orthorhombic Ga2Mg4Sr (Cmmm, no. 65), (010) face, terminated by a half layer of Sr over Ga / r²SCAN / outer atoms move out from slab middle (Sr): -0.41 Å
monoclinic HfY5N6 (C2/m, no. 12), (10-1) face, terminated by N over Y5HfN4 / r²SCAN / work function: 1.8 eV
IrF5 (C2/c), (100) surface, ending in F over F and IrF / r²SCAN+rVV10 / tensile surface stress averaged over directions: 0.0 N/m
Mo2C (P-31m), dilute N solute on C's site / r²SCAN / heat of solution at saturation: 0.48 eV / change of volume: -0.8 Å³ per solute atom
Ta3Zn2N (P4132), (100) surface, ending in half a plane of TaN over Zn / r²SCAN / outer atoms move out from slab middle (N): -0.33 Å / outer atoms move out from slab middle (Ta): -0.27 Å
orthorhombic Ti4ScN5 (Immm, no. 71), (010) face, terminated by Ti4ScN5 over Ti4ScN5 / r²SCAN / work function: 2.6 eV
monoclinic WTaO5 (C2/c, no. 15), (11-2) face, terminated by O over O, O and Ta2W2O4, from the bulk band edges / HSE06 / electron affinity: 5.2 eV
tetragonal ScB4 (P4/mbm, no. 127), (110) face, terminated by a half layer of Sc2B2 over B / r²SCAN / tensile surface stress averaged over directions: 0.3 N/m
orthorhombic Pt3Si, dilute-limit Ga incorporation / r²SCAN (remark: it replaces Si; with a chemical potential of -2.41 eV for the replaced atom) / heat of solution from its element: -2.05 eV
4H-silicon carbide, substitutional beryllium on the silicon site complexed with substitutional chlorine on the carbon site (Be_Si–Cl_C) / HSE06 / binding energy (positive if they attract) (Be_Si(-2) + Cl_C(+3) → Be_Si–Cl_C(+1)): 4.51 eV / binding energy (positive if they attract) (Be_Si(-2) + Cl_C(+2) → Be_Si–Cl_C(0)): 3.72 eV / binding energy (positive if they attract) (Be_Si(-2) + Cl_C(+1) → Be_Si–Cl_C(-1)): 3.06 eV
rhombohedral PtZnF6 (R-3, no. 148), (01-12) face, terminated by a half layer of F over 2 F and ZnPt, from the bulk band edges / r²SCAN / ionization potential: 9.1 eV
monoclinic Co3CrP4 (Pm, no. 6), (10-1) face, terminated by P over P and 2 Co / r²SCAN / work function: 5.4 eV
trigonal ScAgSe2 (P-3m1, no. 164), substitutional zirconium on the scandium site (Zr_Sc) / r²SCAN with HSE06 band edges / transition level above valence band (+1/0): 1.28 eV / transition level below conduction band (+1/0): 0.24 eV
triclinic MgBi4O8 (P-1, no. 2), (010) face, terminated by a half layer of Bi over O, from the bulk band edges / HSE06 / ionization potential: 5.3 eV
tetragonal GaInAg2S4 (I-4, no. 82), sulfur-site vacancy (V_S) / r²SCAN with HSE06 band edges / zero phonon line (hole capture at charge -1): 1.58 eV / relaxation energy (hole capture at charge -1): 0.18 eV / emission peak if radiative (hole capture at charge -1): 1.39 eV / emission width at 300 K (hole capture at charge -1): 0.25 eV
tetragonal DyB2C2 (P4/mbm, no. 127), (001) face, terminated by a half layer of Dy over B2C2 / r²SCAN / outer atoms move out from slab middle (Dy): -0.15 Å
corundum (alumina), substitutional carbon on the oxygen site complexed with substitutional zirconium on the aluminum site (C_O–Zr_Al) / r²SCAN (remark: C_O–Zr_Al(-2) is lower with its parts further apart; C_O–Zr_Al(-2) has rearranged away from the named sites; the host may rearrange around C_O–Zr_Al(-2); C_O–Zr_Al(-3) has rearranged away from the named sites; the host may rearrange around C_O–Zr_Al(-3)) / transition level above valence band (-2/-3): 7.21 eV
orthorhombic dicalcium silicide, interstitial lithium (Li_i) / HSE06 / transition level above valence band (+1/0): 0.71 eV / transition level below conduction band (+1/0): 0.00 eV
tetragonal Al8Mn4Y (I4/mmm, no. 139), (110) face, terminated by a half layer of Mn over 2 Al / r²SCAN / surface energy: 1.8 J/m2
monoclinic AlAgSeS (Cc, no. 9), (11-1) face, terminated by Se over Al, from the bulk band edges / HSE06 / ionization potential: 6.7 eV
monoclinic In2BaAs2 (P2/m, no. 10), (10-1) face, terminated by In over In and In / r²SCAN+rVV10 / outer atoms move out from slab middle (In): 0.17 Å
rhombohedral Ti3O2 (R-3c, no. 167), (10-11) face, terminated by Ti over O, Ti and O / r²SCAN / work function: 2.9 eV
hexagonal Bi6Ti6Zr (P6/mmm, no. 191), bismuth diffusing interstitially, path: the easiest / r²SCAN on a learned potential's paths / migration barrier: 1.28 eV
orthorhombic VCdCuO4 (Cmcm, no. 63), (100) face, terminated by O over CuCdVO2 / r²SCAN / empty surface states below conduction bottom: 0.76 eV / tensile surface stress averaged over directions: 1.0 N/m